DFT results

| Compound | System | Method | Remark | Result |
|---|---|---|---|---|
| V_O with NH added, near the amorphous Al2O3/amorphous InGaZnO4 interface | depth in a-InGaZnO4 = 6.4 Å, relative to interface 1 | DFT-r2SCAN | one site in one model; the glass itself may hold the carrier; the passivant doesn't stay bonded at the defect; includes a wider rearrangement of the stack; an unsure charge correction; its depth differs with its charge; the same calculation in HSE06 missed its lab check | trap energy ET − EV for the +4/0 transition, with respect to the a-InGaZnO4 valence band 1.14 eV |
| an O vacancy near the interface of amorphous SiO2 on amorphous InGaZnO4 | 0.7 Å into the amorphous InGaZnO4 from interface 2 | DFT-r2SCAN | one site in one model; one charge is only metastable; the glass itself may hold the carrier; the defect moves or rebonds away from this site; a lower structure may be missing; the same calculation in HSE06 missed its lab check | trap energy ET − EV for the +2/0 transition, with respect to the a-InGaZnO4 valence band 2.30 eV |
| interstitial oxygen near the interface between amorphous HfO2 and the underlying amorphous InGaZnO4 | 1.1 Å into the amorphous HfO2 from interface 2, bonded to 1 Hf + 1 O + 1 Zn at charge +2, bonded to 3 Hf at charge -2 | DFT-r2SCAN | one site in one model; the glass itself may hold the carrier; the same calculation in HSE06 missed its lab check | trap energy ET − EV for the 0/-2 transition, with respect to the a-InGaZnO4 valence band 1.44 eV |